DFT results

1. C18H4F4N4S4 (P-1), at 2 GPa: HSE06+D3 (remark: doubtful) average electron effective mass 1.71 mₑ
2. wolframite-type InVO4 (P2/c), +0.8% biaxial strain in the (001) plane: HLE17 (remark: doubtful) average electron effective mass 2.71 mₑ
3. LiZnCdGaSe4 (I-4), +2.25% biaxial strain in the (110) plane, other dimensions held: GLLB-SC average electron effective mass 0.17 mₑ
4. Tl4CdHgSi2Te8 (P-42m): DFT-r2SCAN average electron effective mass 0.19 mₑ